## NaRuO3 (sodium ruthenium oxide) (R-3, no. 148)
r2SCAN meta-GGA results
average net Bader charge per Na atom: 0.89 e
average net Bader charge per Ru atom: 2.11 e
average net Bader charge per O atom: -1.00 e

## intermetallic CrPd6Al (Cmmm, no. 65)
r2SCAN meta-GGA results
average net Bader charge per Cr atom: 1.03 e
average net Bader charge per Pd atom: -0.48 e
average net Bader charge per Al atom: 1.86 e

## intermetallic YPtIn (P-62m, no. 189)
r2SCAN meta-GGA results
average net Bader charge per Y atom: 1.74 e
average net Bader charge per Pt atom: -1.82 e
average net Bader charge per In atom: 0.08 e

## Zr8N7 (C2/m)
r2SCAN meta-GGA results
average net Bader charge per Zr atom: 1.74 e
average net Bader charge per N atom: -1.98 e

## intermetallic Mg5AgGa4 (P4/mmm, no. 123)
r2SCAN meta-GGA results
average net Bader charge per Mg atom: 1.55 e
average net Bader charge per Ag atom: -1.63 e
average net Bader charge per Ga atom: -1.53 e

## Ni3Pt13 (Amm2)
r2SCAN meta-GGA results
average net Bader charge per Ni atom: 0.55 e
average net Bader charge per Pt atom: -0.13 e

## intermetallic Y2Ru (I4/mmm, no. 139)
r2SCAN+rVV10 results
average net Bader charge per Y atom: 1.18 e
average net Bader charge per Ru atom: -2.35 e

## intermetallic Nb3Mo2Rh (P4/mmm, no. 123)
r2SCAN meta-GGA results
average net Bader charge per Nb atom: 0.79 e
average net Bader charge per Mo atom: -0.58 e
average net Bader charge per Rh atom: -1.21 e

## La2CoIr3Si4 (P-4m2)
r2SCAN meta-GGA results
average net Bader charge per La atom: 1.60 e
average net Bader charge per Co atom: -0.20 e
average net Bader charge per Ir atom: -1.91 e
average net Bader charge per Si atom: 0.68 e

## intermetallic La2NiCuBi4 (P-4m2, no. 115)
r2SCAN+rVV10 results
average net Bader charge per La atom: 1.45 e
average net Bader charge per Ni atom: -0.37 e
average net Bader charge per Cu atom: -0.19 e
average net Bader charge per Bi atom: -0.59 e

## Cs2ZrTe3O12 (R-3m)
r2SCAN meta-GGA results
average net Bader charge per Cs atom: 0.91 e
average net Bader charge per Zr atom: 2.73 e
average net Bader charge per Te atom: 3.52 e
average net Bader charge per O atom: -1.26 e

## cristobalite-type BPO4 (I-4, no. 82)
r2SCAN meta-GGA results
average net Bader charge per B atom: 2.47 e
average net Bader charge per P atom: 3.93 e
average net Bader charge per O atom: -1.60 e

## AsHSe2 (P-1, no. 2)
r2SCAN+rVV10 results
average net Bader charge per As atom: 0.56 e
average net Bader charge per H atom: -0.05 e
average net Bader charge per Se atom: -0.25 e

## NiRuAs4 (nickel ruthenium arsenide) (P2/m, no. 10)
r2SCAN meta-GGA results
average net Bader charge per Ni atom: 0.13 e
average net Bader charge per Ru atom: 0.04 e
average net Bader charge per As atom: -0.04 e

## intermetallic TiTaMo (Cmcm, no. 63)
r2SCAN meta-GGA results
average net Bader charge per Ti atom: 0.86 e
average net Bader charge per Ta atom: 0.18 e
average net Bader charge per Mo atom: -1.04 e

## Sr2PdF6 (strontium palladium fluoride) (Cmce, no. 64)
r2SCAN meta-GGA results
average net Bader charge per Sr atom: 1.73 e
average net Bader charge per Pd atom: 1.15 e
average net Bader charge per F atom: -0.77 e

## intermetallic Y3Au4Ga7 (C2/m, no. 12)
r2SCAN meta-GGA results
average net Bader charge per Y atom: 1.73 e
average net Bader charge per Au atom: -1.37 e
average net Bader charge per Ga atom: 0.04 e

## C18H28Cl4N4O10S2Zn (P-1)
r2SCAN+rVV10 results
average net Bader charge per N atom: -1.31 e
average net Bader charge per H atom: 0.07 e
average net Bader charge per Zn atom: 1.48 e
average net Bader charge per C atom: 0.50 e
average net Bader charge per O atom: -1.34 e
average net Bader charge per S atom: 3.48 e

## intermetallic Mg3TiNi2 (Fd-3m, no. 227)
r2SCAN meta-GGA results
average net Bader charge per Mg atom: 1.39 e
average net Bader charge per Ti atom: 1.04 e
average net Bader charge per Ni atom: -2.61 e

## intermetallic V2Mo5Cr (Pbam, no. 55)
r2SCAN meta-GGA results
average net Bader charge per V atom: 0.71 e
average net Bader charge per Mo atom: -0.28 e
average net Bader charge per Cr atom: 0.01 e

## BaCdAs2O7 (P-1, no. 2)
r2SCAN meta-GGA results
average net Bader charge per Ba atom: 1.69 e
average net Bader charge per Cd atom: 1.41 e
average net Bader charge per As atom: 2.80 e
average net Bader charge per O atom: -1.24 e

## Ca3PdIn3Ge2 (calcium palladium indium germanide) (P-62m, no. 189)
r2SCAN meta-GGA results
average net Bader charge per Ca atom: 1.37 e
average net Bader charge per Pd atom: -1.19 e
average net Bader charge per In atom: -0.02 e
average net Bader charge per Ge atom: -1.42 e

## intermetallic Nb3W4Cr (P4/mmm, no. 123)
r2SCAN meta-GGA results
average net Bader charge per Nb atom: 0.69 e
average net Bader charge per W atom: -0.58 e
average net Bader charge per Cr atom: 0.27 e

## Pd(BF4)F (C2/c, no. 15)
r2SCAN+rVV10 results
average net Bader charge per Pd atom: 1.23 e
average net Bader charge per B atom: 2.52 e
average net Bader charge per F atom: -0.75 e